DFT results

Task: estimate the DFT (r2SCAN) result for hafnium zirconate [Cmmm].
Answer: average volume per atom 12.7 Å^3/atom

Q: What does r2SCAN+rVV10 give for BeIn2GeN4 [Pmn21]?
A: The average volume per atom is 12.1 Å^3/atom.

Task: estimate the DFT (r2SCAN) result for Sc₂FeSi₂ [C2/m].
Answer: average volume per atom 16.4 Å^3/atom

Q: What does DFT (r2SCAN) give for TiNi₄As₂ [P4₂/mnm]?
A: The average volume per atom is 12.6 Å^3/atom.